With r2SCAN+rVV10 with HSE06 band edges, we obtain for TaO2(100) on top of CaWO4(101) (remark: this method failed a lab check: a barrier's change between two metals on one substrate) a Schottky barrier to the conduction band of 0.703 eV and a Schottky barrier to the valence band of 4.88 eV.
With r2SCAN+rVV10 with HSE06 band edges, we obtain for I4/mcm Fe2B(001) on I-42m Cu2ZnGeS4(001) (remark: this method failed a lab check: a barrier's change between two metals on one substrate) a Schottky barrier to the conduction band of 0.904 eV and a Schottky barrier to the valence band of 0.758 eV.
With r2SCAN+rVV10 with HSE06 band edges, we obtain for AuSn(10-10) on top of NiO(100) (remark: this method failed a lab check: a barrier's change between two metals on one substrate) a Schottky barrier to the conduction band of 2.49 eV and a Schottky barrier to the valence band of 2.14 eV.
With r2SCAN with HSE06 band edges, we obtain for PdGe deposited on Ge(110) a Schottky barrier to the conduction band of 0.602 eV and a Schottky barrier to the valence band of 0.0506 eV.
Calculations on CuAl2(110) on top of MgF2(101), fit 2 with r2SCAN+rVV10 with HSE06 band edges (remark: this method failed a lab check: a barrier's change between two metals on one substrate) yield a Schottky barrier to the conduction band of 2.75 eV and a Schottky barrier to the valence band of 6.88 eV.
With r2SCAN+rVV10 with HSE06 band edges, we obtain for Ca(111) on top of RbErS2(0001) (remark: this method failed a lab check: a barrier's change between two metals on one substrate; 4f levels left out) a Schottky barrier to the conduction band of 2.85 eV and a Schottky barrier to the valence band of 0.316 eV.
With r2SCAN+rVV10 with HSE06 band edges, we obtain for WO3(001) (monoclinic tungsten trioxide type) with a CuAu(101) overlayer a Schottky barrier to the conduction band of 0.348 eV.
Calculations on the 1L-GeS/TaN(110) interface with r2SCAN+rVV10 with HSE06 band edges (remark: the sheet didn't stay whole; this method failed a lab check: a barrier's change between two contacts, against spectra) yield a Schottky barrier to the conduction band of 0.999 eV and a Schottky barrier to the valence band of 1.40 eV.
With r2SCAN with hybrid band edges, we obtain for the Sc0.6Al0.4O0.91N0.39/GaN insulator-semiconductor interface (remark: a learned potential made the glass; this method failed a lab check: barrier for electrons) a conduction band offset (Sc0.6Al0.4O0.91N0.39 relative to GaN) of 1.58 eV.
With r2SCAN+rVV10 with HSE06 band edges, we obtain for Nb(111) on top of Sc2O2S(0001) (remark: this method failed a lab check: a barrier's change between two metals on one substrate) a Schottky barrier to the conduction band of 0.680 eV and a Schottky barrier to the valence band of 2.56 eV.
Calculations on Ti-ended PbTiO3(100) (tetragonal perovskite type) with a Sb(0001) overlayer with r2SCAN+rVV10 with HSE06 band edges yield a Schottky barrier to the conduction band of 1.73 eV.
With r2SCAN+rVV10 with HSE06 band edges, we obtain for CuS2(110) on top of BaAgP(11-20) (remark: this method failed a lab check: a barrier's change between two metals on one substrate) a Schottky barrier to the conduction band of 0.874 eV and a Schottky barrier to the valence band of -0.139 eV.
With r2SCAN+rVV10 with HSE06 band edges, we obtain for Au(100) on top of Y2SiO5(10-1) (remark: this method failed a lab check: a barrier's change between two metals on one substrate) a Schottky barrier to the conduction band of 3.25 eV and a Schottky barrier to the valence band of 3.31 eV.
With r2SCAN with HSE06 band edges, we obtain for C49-TiSi2 deposited on InAlAs2(110) (remark: this method failed a lab check: a barrier's change between two contacts on one III–V crystal; this method failed a lab check: a barrier's change between two nitrides or other such compounds on Si or Ge) a Schottky barrier to the conduction band of 0.681 eV and a Schottky barrier to the valence band of 0.679 eV.
With r2SCAN+rVV10 with HSE06 band edges, we obtain for the 1L-InSe/TiS2 interface (remark: this method failed a lab check: a barrier's change between two contacts, against spectra) a Schottky barrier to the conduction band of 1.71 eV and a Schottky barrier to the valence band of 0.701 eV.
Calculations on PbF2(111) (fluorite type) with a Cr(110) overlayer with r2SCAN+rVV10 with HSE06 band edges yield a Schottky barrier to the conduction band of 2.29 eV.
Calculations on Nb3Si2(111) on top of K2O(110) with r2SCAN+rVV10 with HSE06 band edges (remark: this method failed a lab check: a barrier's change between two metals on one substrate) yield a Schottky barrier to the conduction band of 0.748 eV and a Schottky barrier to the valence band of 2.47 eV.
Calculations on Ir3Ge7(100) on top of Cu2CdGeTe4(001) with r2SCAN+rVV10 with HSE06 band edges (remark: this method failed a lab check: a barrier's change between two metals on one substrate) yield a Schottky barrier to the conduction band of 0.167 eV and a Schottky barrier to the valence band of 0.358 eV.
Calculations on TiAl3(001) on top of ZrGeTe4(010) with r2SCAN+rVV10 with HSE06 band edges (remark: this method failed a lab check: a barrier's change between two metals on one substrate) yield a Schottky barrier to the conduction band of 0.216 eV and a Schottky barrier to the valence band of 0.422 eV.
With r2SCAN+rVV10 with HSE06 band edges, we obtain for I4/mmm ZrAl3(001) on I4/mmm Ba2ZrS4(001) (remark: this method failed a lab check: a barrier's change between two metals on one substrate) a Schottky barrier to the conduction band of -0.970 eV and a Schottky barrier to the valence band of 2.33 eV.
Calculations on HfSiO4(101) (zircon type) with a Zn(0001) overlayer with r2SCAN+rVV10 with HSE06 band edges yield a Schottky barrier to the conduction band of 3.09 eV.
With r2SCAN+rVV10 with HSE06 band edges, we obtain for Ag3Sn(100) on top of Cu2SiSe3(010) (remark: this method failed a lab check: a barrier's change between two metals on one substrate) a Schottky barrier to the conduction band of 0.789 eV and a Schottky barrier to the valence band of 0.624 eV.
Calculations on the 1L-MoSi2N4/TiN(100) interface with r2SCAN+rVV10 with HSE06 band edges (remark: this method failed a lab check: a barrier's change between two contacts, against spectra) yield a Schottky barrier to the conduction band of -0.0223 eV and a Schottky barrier to the valence band of 2.40 eV.
Calculations on Al(110) on top of LaCuOS(102), fit 3 with r2SCAN+rVV10 with HSE06 band edges (remark: this method failed a lab check: a barrier's change between two metals on one substrate) yield a Schottky barrier to the conduction band of 1.44 eV and a Schottky barrier to the valence band of 1.41 eV.